Simulation summary

[r2SCAN+rVV10] CoAu2Cu3Sn6 (P3m1), Ni substituting for Cu (next to 1 Co, 1 Cu and 6 Sn), 1 in 9: electronic density of states near the Fermi level (within about 0.4 eV) = 0.415 states/eV per atom
[DFT-PBEsol] Cd₂HgSTe₂ (I-4m2, no. 119), Cd_Te⁰, 30-site supercell, all Δμ = 0 relative to the elemental phases: formation energy E_f = 2.11 eV
[DFT-HSE06] LuBiO₄(001) slab (P2/c, no. 13), thickness t = 10.8 Å: VBM depth below vacuum = 8.37 eV
[DFT-r2SCAN] Ru2CoCu (P-6m2): electronic density of states near the Fermi level (within about 0.2 eV) = 0.931 states/eV per atom, mean Fermi velocity ⟨v_F⟩ = 3.867 10⁵ m/s, spin polarization near E_F = 23.77 %, largest on-site spin moment = 1.758 μB
[BEEF-vdW] V₃Cr₂(001) slab (I4/mmm, no. 139), thickness t = 21.8 Å: electronic density of states near the Fermi level (within about 0.2 eV) = 1.145 states/eV per atom
[DFT-r2SCAN] cubic calcium metasilicate perovskite, Ru_Si, substituted fraction x = 1/7: net magnetic moment of the simulation cell (spin only) = 2 μB, largest on-site spin moment = 1.140 μB
[DFT-PBEsol] GaAl5As6 (Pmm2), neutral Ga-on-Al antisite (site 3 of 3), 24-atom cell, from the pure elements: formation energy E_f = 0.26 eV
[DFT-r2SCAN] Sr₂HgPBi (P-1, no. 2): unit-cell parameter a = 4.587 angstrom, cell parameter along the b axis = 7.971 angstrom, unit-cell edge length c = 9.425 angstrom
[HISS+SOC] CdSbI (P2₁/m, no. 11): calculated electronic band gap = 0.83 eV
[DFT-HSE06] Cs₂Sr₂AsBi (P4mm, no. 99), Te_Bi, substituted fraction x = 1/4: calculated largest spacing between adjacent energy levels near the Fermi level = 1.328 eV, calculated energy separation between the highest filled and lowest empty states = 0.000 eV
[DFT-PBEsol] Ti₂MoAlC₂ (P6₃mc, no. 186), Al_Ti⁰ (3-fold site), 48-site supercell, all Δμ = 0 relative to the elemental phases: formation energy E_f = 1.89 eV
[MVS] Sc₆ZrS₈ (Fm-3m, no. 225), V_Sc⁰, 30 atoms/cell: electronic density of states near the Fermi level (within about 0.4 eV) = 0.438 states/eV per atom
[optB88-vdW] W3MoS5Te3 (P3m1), Sb substituting for W (site 1 of 3), 1 in 9 (remark: doubtful: it includes the strain energy of another functional's geometry): ΔE_sub = 4.07 eV
[mBEEF] Sc₃Sb₂S (P-3m1, no. 164), Sb_Sc⁰ (next to 6 Sb), 24-site supercell, all Δμ = 0 relative to the elemental phases (remark: doubtful: it includes the strain energy of another functional's geometry): formation energy E_f = 3.20 eV
[r2SCAN+rVV10] hexagonal GST-147 (P-3m1, no. 164): unit-cell parameter a = 4.273 angstrom, unit-cell edge length c = 24.02 angstrom; vs observed: a = 4.21, c = 23.65 Å (hexagonal)
[MS-B86bl] Sc₃CoAg₂ (Cmmm, no. 65), V_Ag⁰ (next to 6 Ag and 8 Sc), 36-site supercell, all Δμ = 0 relative to the elemental phases (remark: doubtful: it includes the strain energy of another functional's geometry): formation energy E_f = 1.45 eV